At the DFT-PBE level, TlAu3S2 (space group C2/m) shows a hole eff. mass (directional harmonic avg.) of 0.915 m₀.